DFT results

Calculations on GeTe in P3m1 with MS0 yield an electronic density of states near the Fermi level (within about 0.2 eV) of 0.118 states/eV per atom.
Calculations on BaPd2SnSb in P21/m with DFT-HSE06 (remark: doubtful) yield an electronic density of states near the Fermi level (within about 0.2 eV) of 0.371 states/eV per atom.